{"compound": "Ga₂AlP₂As", "space_group": "P3m1", "method": "DFT (PBE)", "orientationally averaged effective hole mass (harmonic average) [m_0]": 0.209, "GH [GPa]": 46.45, "polycrystalline Young's modulus (Hill) [GPa]": 115.0, "elastic stiffness constant C11 [GPa]": 142.8, "elastic stiffness constant C12 [GPa]": 42.25}
{"compound": "TaWCo₃Cu", "space_group": "R3m", "system": "(0001)-plane biaxial strain: +0.5%", "method": "DFT-LDA", "volume [Å³ per atom]": 12}
{"compound": "SnSi₂Ge₃", "space_group": "P3m1", "method": "GFN1-xTB (tight binding)", "elastic stiffness constant C44 [GPa]": 22.40}
{"compound": "Mg4GeSiO8", "space_group": "F-43m", "method": "DFT (PBEsol)", "lowest zone-centre optic mode frequency (negative when imaginary) [cm⁻¹]": 196.5, "relative permittivity εr (electronic contribution, averaged over directions)": 3.270, "long-wavelength refractive index n∞ averaged over polarisation directions": 1.808, "optical anisotropy Δn (ne − no)": 0.000}